the gas-phase reaction [Nb(OEt)5]2 → 2 Nb(OEt)5 was studied in ωB97M-V//PBE0-D3(BJ) (remark: not checked against measurements), where its dissociation enthalpy at 298 K equals 157.2 kJ/mol, its Gibbs energy of reaction at 298 K and 1 bar equals 81 kJ/mol, its Gibbs energy of reaction at 500 K and 1 bar equals 31 kJ/mol and its Gibbs energy of reaction at 700 K and 1 bar equals -18 kJ/mol. Within CCSD(T)//PBE0-D3(BJ), the gas-phase reaction [SrH2]2 → 2 SrH2 (remark: not checked against measurements) is found to have a dissociation enthalpy at 298 K of 249.4 kJ/mol. Within ωB97M-V//PBE0-D3(BJ), the gas-phase reaction [GaH2Et]2 → 2 GaH2Et (remark: not checked against measurements) is found to have a dissociation enthalpy at 298 K of 99.5 kJ/mol, a Gibbs energy of reaction at 298 K and 1 bar of 42 kJ/mol, a Gibbs energy of reaction at 500 K and 1 bar of 0.0 kJ/mol and a Gibbs energy of reaction at 700 K and 1 bar of -41 kJ/mol. the gas-phase reaction [SrI2]2 → 2 SrI2 was studied in ωB97M(2)//PBE0-D3(BJ) (remark: not checked against measurements), where its dissociation enthalpy at 298 K equals 214.8 kJ/mol.